monoclinic ordered Sn0.5Ge0.5Te (Cm), (010) surface plane, 8.5 Å thick layer by HSE06@PBE → calculated band gap Eg 0.8 eV
rhombohedral Hf4CN3 (R-3m), neutral point defect V(Hf) (next to 3 C and 3 N), supercell of 32 atoms by optB88-vdW → N(E) within ~0.4 eV of EF 0.238 states/eV per atom
hexagonal MnNbC2 (P63/mmc), (10-10) surface plane, 12.2 Å thick layer by DFT (r2SCAN) (remark: doubtful) → N(E) within ~0.2 eV of EF 0.475 states/eV per atom
monoclinic aluminum tantalate (C2/m) by HSE06@PBE → calculated direct gap Eg,dir 6.346 eV